DFT results

Task: estimate the DFT-HSE06 result for ZnLaSbO (P4/nmm, #129).
Answer: calculated min. direct gap 0.58 eV, calculated energy gap including spin-orbit interaction 0.34 eV and calculated lowest direct bandgap including spin-orbit interaction 0.34 eV

Task: estimate the DFT-r2SCAN result for Tl3InAs2O8 (C2/m, #12).
Answer: calculated min. direct gap 3.12 eV and calculated energy gap including spin-orbit interaction 2.88 eV

Q: What does DFT-HSE06 give for SrYON (Pbcm)?
A: The calculated min. direct gap is 2.29 eV and the calculated energy gap including spin-orbit interaction is 2.29 eV.

Q: What does DFT-HSE06 give for Mn2Tl3NaCl8 (P-3m1, #164)?
A: The calculated min. direct gap is 4.78 eV and the calculated energy gap including spin-orbit interaction is 4.34 eV.

Q: What does DFT-HSE06 give for Ca4Li3KCl12 (Im-3, #204)?
A: The calculated min. direct gap is 6.91 eV and the calculated energy gap including spin-orbit interaction is 6.78 eV.

Q: What does DFT-HSE06 give for RuLaF6 (Fm-3m, #225)?
A: The calculated min. direct gap is 2.68 eV.

Q: What does DFT-HSE06 give for K2USe3 (C2/m)?
A: The calculated min. direct gap is 2.18 eV.

Q: What does DFT-HSE06 give for CrSr3N4 (Pmn2_1, #31)?
A: The calculated min. direct gap is 2.54 eV and the calculated energy gap including spin-orbit interaction is 2.46 eV.

Q: What does GW (G₀W₀@r²SCAN) give for SrOHCl (P6_3mc, #186)?
A: The calculated min. direct gap is 8.13 eV, the Z factor at the valence band edge is 0.79, the quasiparticle residue at the bottom of the conduction band is 0.87, the calculated energy gap including spin-orbit interaction is 8.11 eV and the calculated lowest direct bandgap including spin-orbit interaction is 8.11 eV.

Task: estimate the DFT-HSE06 result for RbWAsO6 (P312).
Answer: calculated min. direct gap 3.39 eV, calculated energy gap including spin-orbit interaction 3.36 eV and calculated lowest direct bandgap including spin-orbit interaction 3.37 eV

Q: What does DFT-HSE06 give for CrS2H (Pnma, #62)?
A: The calculated min. direct gap is 1.83 eV.

Q: What does r²SCAN+rVV10 give for GaInF4 (C2/c, #15)?
A: The calculated min. direct gap is 3.61 eV.

Task: estimate the DFT-HSE06 result for SbS2 (P21).
Answer: calculated min. direct gap 1.82 eV, calculated energy gap including spin-orbit interaction 1.67 eV and calculated lowest direct bandgap including spin-orbit interaction 1.70 eV

Q: What does DFT-HSE06 give for Na3RhCl6 (P-31c)?
A: The calculated min. direct gap is 3.64 eV and the calculated energy gap including spin-orbit interaction is 3.58 eV.

Q: What does DFT-HSE06 give for Bi2BaS4 (P-6, #174)?
A: The calculated min. direct gap is 1.86 eV, the calculated energy gap including spin-orbit interaction is 1.29 eV and the calculated lowest direct bandgap including spin-orbit interaction is 1.31 eV.

Task: estimate the DFT-HSE06 result for NiLi2SiO4 (Pc, #7).
Answer: calculated min. direct gap 4.52 eV

Task: estimate the DFT-HSE06 result for PaKRb2Se4 (P2/m, #10).
Answer: calculated min. direct gap 2.49 eV, calculated energy gap including spin-orbit interaction 2.00 eV and calculated lowest direct bandgap including spin-orbit interaction 2.29 eV

Q: What does r²SCAN+rVV10 give for Bi2Ag3K2Fr (R-3m, #166)?
A: The calculated min. direct gap is 1.18 eV, the calculated energy gap including spin-orbit interaction is 0.84 eV and the calculated lowest direct bandgap including spin-orbit interaction is 0.84 eV.

Q: What does r²SCAN+rVV10 give for Pb4I3Br5 (P3m1, #156)?
A: The calculated min. direct gap is 2.55 eV and the calculated energy gap including spin-orbit interaction is 1.88 eV.

Q: What does DFT-HSE06 give for MnNa2RbCl6 (P1, #1)?
A: The calculated min. direct gap is 1.79 eV.

Task: estimate the DFT-HSE06 result for C7H2BrCl2N (P2_1/c, #14).
Answer: calculated min. direct gap 4.24 eV and calculated energy gap including spin-orbit interaction 4.23 eV

Task: estimate the r²SCAN+rVV10 result for Na3AgBr4 (Pm-3m).
Answer: calculated min. direct gap 3.42 eV

Q: What does r²SCAN+rVV10 give for MoWTe2Se2 (P3m1, #156)?
A: The calculated min. direct gap is 1.19 eV and the calculated energy gap including spin-orbit interaction is 0.61 eV.

Task: estimate the DFT-HSE06 result for C12H16N6Zn (Fddd, #70).
Answer: calculated min. direct gap 4.13 eV and calculated energy gap including spin-orbit interaction 4.12 eV

Q: What does DFT-HSE06 give for NbLaBa2O6 (Fm-3m, #225)?
A: The calculated min. direct gap is 4.55 eV and the calculated energy gap including spin-orbit interaction is 4.52 eV.

Task: estimate the DFT-HSE06 result for K2PdO6H6 (R-3, #148).
Answer: calculated min. direct gap 3.79 eV and calculated energy gap including spin-orbit interaction 3.79 eV

Q: What does DFT-HSE06 give for CH4N4O2 (Fdd2, #43)?
A: The calculated min. direct gap is 4.73 eV and the calculated energy gap including spin-orbit interaction is 4.44 eV.

Q: What does r²SCAN+rVV10 give for PF5 (I4/m, #87)?
A: The calculated min. direct gap is 7.51 eV.

Q: What does r²SCAN+rVV10 give for ErCaCsCl6 (P312, #149) (remark: 4f levels left out)?
A: The calculated min. direct gap is 6.24 eV.

Task: estimate the r²SCAN+rVV10 result for Hf2MnRb2Se6 (C2/m, #12).
Answer: calculated min. direct gap 1.39 eV and calculated energy gap including spin-orbit interaction 1.36 eV

Task: estimate the r²SCAN+rVV10 result for SbH3F8 (P2_1, #4).
Answer: calculated min. direct gap 5.54 eV and calculated energy gap including spin-orbit interaction 5.54 eV

Task: estimate the DFT-HSE06 result for WBa3P4 (Pbca, #61).
Answer: calculated min. direct gap 1.40 eV, calculated energy gap including spin-orbit interaction 1.39 eV and calculated lowest direct bandgap including spin-orbit interaction 1.39 eV